First-principles data

formula, space group, case, theory, remark, result
Ba4ZnHgO6, Cc, -, PBEsol, doubtful, hole mass (harmonic mean over directions) 2.633 m_e
CoFCl, P21/m, -, mTASK, doubtful, hole mass (harmonic mean over directions) 7.938 m_e
CsHg2TlTeSe3, P1, -, r2SCAN, doubtful, hole mass (harmonic mean over directions) 1.345 m_e
MgZn5Se4Te2, P31m, -, r2SCAN, -, hole mass (harmonic mean over directions) 0.326 m_e
Cd4ZnS5, I-4, -, r2SCAN, -, hole mass (harmonic mean over directions) 0.359 m_e
γ-PdCl2, -, "atomically thin sheet, 1 ML", rev-vdW-DF2, -, hole mass (harmonic mean over directions) 1.446 m_e
Na3LiMn2Br4Cl4, Pm, -, PBEsol, doubtful, hole mass (harmonic mean over directions) 1.936 m_e
InSbSe, Pm, -, rVV10, -, hole mass (harmonic mean over directions) 0.503 m_e; shear modulus (Hill average) 9.61 GPa; Young's modulus (Hill average) 25.20 GPa; Poisson's ratio (Hill average) 0.311
ZnMgSiO4, P2/m, -, vdW-DF, -, hole mass (harmonic mean over directions) 2.563 m_e
ordered Mg0.25Cd0.25Zn0.5Se, Cm, -, r2SCAN, -, hole mass (harmonic mean over directions) 0.351 m_e
ordered In0.2Al0.8Sb, I-4m2, -, revTPSS, -, hole mass (harmonic mean over directions) 0.173 m_e
Mg2GeO4, Pbam, -, PBEsol, doubtful: this method may have relaxed the cell to another structure than the given one, hole mass (harmonic mean over directions) 3.439 m_e
SnSe, P21/m, "sheet, 2 layers", PBEsol, "doubtful: the cells may differ in a second way, such as a distortion that only some of them made, so their differences needn't come from the stated change", hole mass (harmonic mean over directions) 0.263 m_e
ordered TaPtAl0.25In0.75, P-43m, -, r²SCAN+SOC, doubtful, hole mass (harmonic mean over directions) 0.409 m_e
K2SCl6, C2/m, -, PBEsol, doubtful, hole mass (harmonic mean over directions) 1.849 m_e
ordered Cs0.5Rb0.5CdP, P-3m1, -, PBEsol, -, hole mass (harmonic mean over directions) 0.078 m_e; shear modulus (Hill average) 20.42 GPa; Young's modulus (Hill average) 50.57 GPa; elastic constant C11 87.75 GPa; elastic constant C12 32.43 GPa